bixbyite In₂O₃ (Ia3̄, #206), interstitial argon (Arᵢ) diffusion, path: the lowest for long-range travel, charge 0; PBEsol (remark: not checked against measurements); lowest principal value of the elastic dipole difference, saddle point minus orientation-averaged ground state (positive = expansive): -8.9 eV; middle eigenvalue of ΔP = P_saddle − ⟨P_ground state⟩, with ⟨ ⟩ the average over orientations (positive for lattice expansion): 5.5 eV; highest principal value of the activation elastic dipole tensor (saddle point minus orientation-averaged ground state, positive for expansion): 7.5 eV
monoclinic HfO₂, interstitial calcium (Caᵢ) diffusion, path: the lowest for long-range travel within one plane, charge +2; HSE06 (remark: a rival form or path lies close; not checked against measurements); lowest principal value of the elastic dipole difference, saddle point minus orientation-averaged ground state (positive = expansive): 4.2 eV; middle eigenvalue of ΔP = P_saddle − ⟨P_ground state⟩, with ⟨ ⟩ the average over orientations (positive for lattice expansion): 12.3 eV; highest principal value of the activation elastic dipole tensor (saddle point minus orientation-averaged ground state, positive for expansion): 14.5 eV
alpha-quartz SiO₂ (P3₂21, #154), interstitial hafnium (Hfᵢ) diffusion, path: the lowest for long-range travel along one line, charge +4; HSE06 (remark: depends on the cell's size; a rival form or path lies close; not checked against measurements); lowest principal value of the elastic dipole difference, saddle point minus orientation-averaged ground state (positive = expansive): -7.9 eV; middle eigenvalue of ΔP = P_saddle − ⟨P_ground state⟩, with ⟨ ⟩ the average over orientations (positive for lattice expansion): 4.3 eV; highest principal value of the activation elastic dipole tensor (saddle point minus orientation-averaged ground state, positive for expansion): 10.1 eV
α-Al, diffusion of the Ta_{Al}-Va_{Al} complex, path: the lowest for long-range travel; RPBE (remark: the same calculation in PBEsol missed its lab check); lowest principal value of the elastic dipole difference, saddle point minus orientation-averaged ground state (positive = expansive): -3.9 eV; middle eigenvalue of ΔP = P_saddle − ⟨P_ground state⟩, with ⟨ ⟩ the average over orientations (positive for lattice expansion): -1.1 eV; highest principal value of the activation elastic dipole tensor (saddle point minus orientation-averaged ground state, positive for expansion): 6.8 eV
rock-salt MgO, interstitial fluorine (Fᵢ) diffusion, path: the lowest for long-range travel, charge +1; DD-r²SCAN (remark: not checked against measurements); lowest principal value of the elastic dipole difference, saddle point minus orientation-averaged ground state (positive = expansive): -6.9 eV; middle eigenvalue of ΔP = P_saddle − ⟨P_ground state⟩, with ⟨ ⟩ the average over orientations (positive for lattice expansion): 2.5 eV; highest principal value of the activation elastic dipole tensor (saddle point minus orientation-averaged ground state, positive for expansion): 9.5 eV
diamond cubic Si (Fd-3m), V migration by the interstitial mechanism, path: the lowest for long-range travel, charge +2; HSE06 (remark: the same calculation in r2SCAN missed its lab check); lowest principal value of the elastic dipole difference, saddle point minus orientation-averaged ground state (positive = expansive): 1.3 eV; middle eigenvalue of ΔP = P_saddle − ⟨P_ground state⟩, with ⟨ ⟩ the average over orientations (positive for lattice expansion): 5.9 eV; highest principal value of the activation elastic dipole tensor (saddle point minus orientation-averaged ground state, positive for expansion): 6.6 eV
CaF2 (Fm-3m), As migration by the interstitial mechanism, path: the lowest for long-range travel within one plane, charge -1; PBEsol (remark: a rival form or path lies close; not checked against measurements); lowest principal value of the elastic dipole difference, saddle point minus orientation-averaged ground state (positive = expansive): -6.8 eV; middle eigenvalue of ΔP = P_saddle − ⟨P_ground state⟩, with ⟨ ⟩ the average over orientations (positive for lattice expansion): -0.8 eV; highest principal value of the activation elastic dipole tensor (saddle point minus orientation-averaged ground state, positive for expansion): 6.8 eV
wurtzite GaN (P63mc), Ag migration by the interstitial mechanism, path: the lowest for long-range travel within one plane, charge +1; r2SCAN (remark: a rival form or path lies close; not checked against measurements); lowest principal value of the elastic dipole difference, saddle point minus orientation-averaged ground state (positive = expansive): -3.3 eV; middle eigenvalue of ΔP = P_saddle − ⟨P_ground state⟩, with ⟨ ⟩ the average over orientations (positive for lattice expansion): 1.2 eV; highest principal value of the activation elastic dipole tensor (saddle point minus orientation-averaged ground state, positive for expansion): 2.9 eV
hexagonal La₂O₃ (P3̄m1, #164), interstitial tin (Snᵢ) diffusion, path: the lowest for long-range travel within one plane, charge +4; r2SCAN (remark: a rival form or path lies close; not checked against measurements); lowest principal value of the elastic dipole difference, saddle point minus orientation-averaged ground state (positive = expansive): 1.0 eV; middle eigenvalue of ΔP = P_saddle − ⟨P_ground state⟩, with ⟨ ⟩ the average over orientations (positive for lattice expansion): 6.3 eV; highest principal value of the activation elastic dipole tensor (saddle point minus orientation-averaged ground state, positive for expansion): 10.0 eV
beta-Ga₂O₃, interstitial manganese (Mnᵢ) diffusion, path: the lowest for long-range travel along one line, charge +2; PBEsol (remark: a rival form or path lies close; the supercell may bias an open shell's anisotropy; not checked against measurements); lowest principal value of the elastic dipole difference, saddle point minus orientation-averaged ground state (positive = expansive): -15.3 eV; middle eigenvalue of ΔP = P_saddle − ⟨P_ground state⟩, with ⟨ ⟩ the average over orientations (positive for lattice expansion): -2.9 eV; highest principal value of the activation elastic dipole tensor (saddle point minus orientation-averaged ground state, positive for expansion): 5.1 eV
wurtzite AlN, diffusion of the La_{Al}-Va_{Al} complex, path: the lowest for long-range travel within one plane, charge -3; HSE06 (remark: not checked against measurements); lowest principal value of the elastic dipole difference, saddle point minus orientation-averaged ground state (positive = expansive): -8.2 eV; middle eigenvalue of ΔP = P_saddle − ⟨P_ground state⟩, with ⟨ ⟩ the average over orientations (positive for lattice expansion): -4.5 eV; highest principal value of the activation elastic dipole tensor (saddle point minus orientation-averaged ground state, positive for expansion): 16.9 eV
theta-Al₂O₃, interstitial lithium (Liᵢ) diffusion, path: the lowest for long-range travel along one line, charge +1; PBEsol (remark: not checked against measurements); lowest principal value of the elastic dipole difference, saddle point minus orientation-averaged ground state (positive = expansive): -2.3 eV; middle eigenvalue of ΔP = P_saddle − ⟨P_ground state⟩, with ⟨ ⟩ the average over orientations (positive for lattice expansion): -0.5 eV; highest principal value of the activation elastic dipole tensor (saddle point minus orientation-averaged ground state, positive for expansion): 4.9 eV
4H-SiC, interstitial antimony (Sbᵢ) diffusion, path: the lowest for long-range travel within one plane, charge +3; PBEsol (remark: a rival form or path lies close; not checked against measurements); lowest principal value of the elastic dipole difference, saddle point minus orientation-averaged ground state (positive = expansive): -3.1 eV; middle eigenvalue of ΔP = P_saddle − ⟨P_ground state⟩, with ⟨ ⟩ the average over orientations (positive for lattice expansion): -2.8 eV; highest principal value of the activation elastic dipole tensor (saddle point minus orientation-averaged ground state, positive for expansion): 13.4 eV
Cu (Fm3̄m, #225), diffusion of the W_{Cu}-Va_{Cu} complex, path: the lowest for long-range travel; RPBE (remark: a rival form or path lies close; the same calculation in PBEsol missed its lab check); lowest principal value of the elastic dipole difference, saddle point minus orientation-averaged ground state (positive = expansive): -5.7 eV; middle eigenvalue of ΔP = P_saddle − ⟨P_ground state⟩, with ⟨ ⟩ the average over orientations (positive for lattice expansion): -1.7 eV; highest principal value of the activation elastic dipole tensor (saddle point minus orientation-averaged ground state, positive for expansion): 4.5 eV
HfSiO₄ (I4₁/amd, #141), interstitial sodium (Naᵢ) diffusion, path: the lowest for long-range travel along one line, charge +1; PBEsol (remark: not checked against measurements); lowest principal value of the elastic dipole difference, saddle point minus orientation-averaged ground state (positive = expansive): -1.6 eV; middle eigenvalue of ΔP = P_saddle − ⟨P_ground state⟩, with ⟨ ⟩ the average over orientations (positive for lattice expansion): 1.3 eV; highest principal value of the activation elastic dipole tensor (saddle point minus orientation-averaged ground state, positive for expansion): 2.1 eV
body-centered cubic Nb, diffusion of the Si_{Nb}-Va_{Nb} complex, path: the lowest for long-range travel; r2SCAN (remark: an unconfirmed saddle; the same calculation in PBEsol missed its lab check); lowest principal value of the elastic dipole difference, saddle point minus orientation-averaged ground state (positive = expansive): 1.8 eV; middle eigenvalue of ΔP = P_saddle − ⟨P_ground state⟩, with ⟨ ⟩ the average over orientations (positive for lattice expansion): 3.3 eV; highest principal value of the activation elastic dipole tensor (saddle point minus orientation-averaged ground state, positive for expansion): 3.3 eV
B1 TaC, interstitial hydrogen (Hᵢ) diffusion, path: the lowest for long-range travel; PBEsol (remark: not checked against measurements); lowest principal value of the elastic dipole difference, saddle point minus orientation-averaged ground state (positive = expansive): -2.1 eV; middle eigenvalue of ΔP = P_saddle − ⟨P_ground state⟩, with ⟨ ⟩ the average over orientations (positive for lattice expansion): -1.2 eV; highest principal value of the activation elastic dipole tensor (saddle point minus orientation-averaged ground state, positive for expansion): -1.2 eV
hexagonal close-packed Ti, diffusion of the Si_{Ti}-Va_{Ti} complex, path: the lowest for long-range travel within one plane; RPBE (remark: a rival form or path lies close; the same calculation in PBEsol missed its lab check); lowest principal value of the elastic dipole difference, saddle point minus orientation-averaged ground state (positive = expansive): -0.7 eV; middle eigenvalue of ΔP = P_saddle − ⟨P_ground state⟩, with ⟨ ⟩ the average over orientations (positive for lattice expansion): -0.4 eV; highest principal value of the activation elastic dipole tensor (saddle point minus orientation-averaged ground state, positive for expansion): 8.3 eV
wurtzite ZnO (P6₃mc, #186), interstitial helium (Heᵢ) diffusion, path: the lowest for long-range travel along one line, charge 0; HSE06 (remark: not checked against measurements); lowest principal value of the elastic dipole difference, saddle point minus orientation-averaged ground state (positive = expansive): -0.9 eV; middle eigenvalue of ΔP = P_saddle − ⟨P_ground state⟩, with ⟨ ⟩ the average over orientations (positive for lattice expansion): 3.1 eV; highest principal value of the activation elastic dipole tensor (saddle point minus orientation-averaged ground state, positive for expansion): 3.1 eV
Pt (Fm-3m), F migration by the interstitial mechanism, path: the lowest for long-range travel; RPBE (remark: the same calculation in PBEsol missed its lab check); lowest principal value of the elastic dipole difference, saddle point minus orientation-averaged ground state (positive = expansive): -3.8 eV; middle eigenvalue of ΔP = P_saddle − ⟨P_ground state⟩, with ⟨ ⟩ the average over orientations (positive for lattice expansion): 0.6 eV; highest principal value of the activation elastic dipole tensor (saddle point minus orientation-averaged ground state, positive for expansion): 7.6 eV
Au (Fm3̄m, #225), interstitial nitrogen (Nᵢ) diffusion, path: the lowest for long-range travel; r2SCAN (remark: the same calculation in PBEsol missed its lab check); lowest principal value of the elastic dipole difference, saddle point minus orientation-averaged ground state (positive = expansive): -2.4 eV; middle eigenvalue of ΔP = P_saddle − ⟨P_ground state⟩, with ⟨ ⟩ the average over orientations (positive for lattice expansion): 0.9 eV; highest principal value of the activation elastic dipole tensor (saddle point minus orientation-averaged ground state, positive for expansion): 0.9 eV
NiSi2 (Fm-3m), Ge migration by the vacancy mechanism, path: the lowest for long-range travel, on Si's site, paired with a vacancy of Si; PBEsol (remark: not checked against measurements); lowest principal value of the elastic dipole difference, saddle point minus orientation-averaged ground state (positive = expansive): 0.9 eV; middle eigenvalue of ΔP = P_saddle − ⟨P_ground state⟩, with ⟨ ⟩ the average over orientations (positive for lattice expansion): 1.9 eV; highest principal value of the activation elastic dipole tensor (saddle point minus orientation-averaged ground state, positive for expansion): 4.4 eV
tetragonal GeO₂, interstitial hydrogen (Hᵢ) diffusion, path: the lowest for long-range travel along one line, charge +1; HSE06 (remark: not checked against measurements); lowest principal value of the elastic dipole difference, saddle point minus orientation-averaged ground state (positive = expansive): -3.9 eV; middle eigenvalue of ΔP = P_saddle − ⟨P_ground state⟩, with ⟨ ⟩ the average over orientations (positive for lattice expansion): -0.8 eV; highest principal value of the activation elastic dipole tensor (saddle point minus orientation-averaged ground state, positive for expansion): 2.7 eV
zinc-blende Si₀.₅Ge₀.₅ (F4̄3m, #216), interstitial zirconium (Zrᵢ) diffusion, an ordered alloy, path: the lowest for long-range travel, charge +1; PBEsol (remark: a change of spin could lower the barrier; not checked against measurements); lowest principal value of the elastic dipole difference, saddle point minus orientation-averaged ground state (positive = expansive): -2.1 eV; middle eigenvalue of ΔP = P_saddle − ⟨P_ground state⟩, with ⟨ ⟩ the average over orientations (positive for lattice expansion): 7.7 eV; highest principal value of the activation elastic dipole tensor (saddle point minus orientation-averaged ground state, positive for expansion): 9.7 eV
diamond (C), diffusion of the B_{C}-Va_{C} complex, path: the lowest for long-range travel, charge -1; HSE06 (remark: the same calculation in r2SCAN missed its lab check); lowest principal value of the elastic dipole difference, saddle point minus orientation-averaged ground state (positive = expansive): -28.2 eV; middle eigenvalue of ΔP = P_saddle − ⟨P_ground state⟩, with ⟨ ⟩ the average over orientations (positive for lattice expansion): 8.2 eV; highest principal value of the activation elastic dipole tensor (saddle point minus orientation-averaged ground state, positive for expansion): 15.5 eV
Rh (Fm-3m), C migration by the interstitial mechanism, path: the lowest for long-range travel; RPBE (remark: the same calculation in PBEsol missed its lab check); lowest principal value of the elastic dipole difference, saddle point minus orientation-averaged ground state (positive = expansive): -4.9 eV; middle eigenvalue of ΔP = P_saddle − ⟨P_ground state⟩, with ⟨ ⟩ the average over orientations (positive for lattice expansion): 9.5 eV; highest principal value of the activation elastic dipole tensor (saddle point minus orientation-averaged ground state, positive for expansion): 9.5 eV
CuAu-type In₀.₅Ga₀.₅As, interstitial beryllium (Beᵢ) diffusion, an ordered alloy, path: the lowest for long-range travel within one plane, charge +2; HSE06 (remark: a rival form or path lies close; not checked against measurements); lowest principal value of the elastic dipole difference, saddle point minus orientation-averaged ground state (positive = expansive): -1.0 eV; middle eigenvalue of ΔP = P_saddle − ⟨P_ground state⟩, with ⟨ ⟩ the average over orientations (positive for lattice expansion): -0.8 eV; highest principal value of the activation elastic dipole tensor (saddle point minus orientation-averaged ground state, positive for expansion): 3.1 eV
zinc-blende GaSb (F4̄3m, #216), interstitial hydrogen (Hᵢ) diffusion, path: the lowest for long-range travel, charge +1; r2SCAN (remark: a rival form or path lies close; not checked against measurements); lowest principal value of the elastic dipole difference, saddle point minus orientation-averaged ground state (positive = expansive): -3.1 eV; middle eigenvalue of ΔP = P_saddle − ⟨P_ground state⟩, with ⟨ ⟩ the average over orientations (positive for lattice expansion): -1.5 eV; highest principal value of the activation elastic dipole tensor (saddle point minus orientation-averaged ground state, positive for expansion): -0.5 eV
bixbyite Sc₂O₃, interstitial lithium (Liᵢ) diffusion, path: the lowest for long-range travel, charge +1; PBEsol (remark: a rival form or path lies close; not checked against measurements); lowest principal value of the elastic dipole difference, saddle point minus orientation-averaged ground state (positive = expansive): -4.2 eV; middle eigenvalue of ΔP = P_saddle − ⟨P_ground state⟩, with ⟨ ⟩ the average over orientations (positive for lattice expansion): 1.6 eV; highest principal value of the activation elastic dipole tensor (saddle point minus orientation-averaged ground state, positive for expansion): 3.2 eV
baddeleyite (ZrO₂), interstitial helium (Heᵢ) diffusion, path: the lowest for long-range travel within one plane, charge 0; PBEsol (remark: not checked against measurements); lowest principal value of the elastic dipole difference, saddle point minus orientation-averaged ground state (positive = expansive): 0.8 eV; middle eigenvalue of ΔP = P_saddle − ⟨P_ground state⟩, with ⟨ ⟩ the average over orientations (positive for lattice expansion): 6.4 eV; highest principal value of the activation elastic dipole tensor (saddle point minus orientation-averaged ground state, positive for expansion): 9.3 eV
wurtzite BeO (P6₃mc, #186), interstitial hydrogen (Hᵢ) diffusion, path: the lowest for long-range travel within one plane, charge +1; PBEsol (remark: a rival form or path lies close; not checked against measurements); lowest principal value of the elastic dipole difference, saddle point minus orientation-averaged ground state (positive = expansive): -5.1 eV; middle eigenvalue of ΔP = P_saddle − ⟨P_ground state⟩, with ⟨ ⟩ the average over orientations (positive for lattice expansion): -2.6 eV; highest principal value of the activation elastic dipole tensor (saddle point minus orientation-averaged ground state, positive for expansion): 1.2 eV
MnP-type NiSi (Pnma, #62), diffusion of the Ru_{Ni}-Va_{Ni} complex, path: the lowest for long-range travel along one line; RPBE (remark: a rival form or path lies close; not checked against measurements); lowest principal value of the elastic dipole difference, saddle point minus orientation-averaged ground state (positive = expansive): -0.9 eV; middle eigenvalue of ΔP = P_saddle − ⟨P_ground state⟩, with ⟨ ⟩ the average over orientations (positive for lattice expansion): 4.2 eV; highest principal value of the activation elastic dipole tensor (saddle point minus orientation-averaged ground state, positive for expansion): 5.2 eV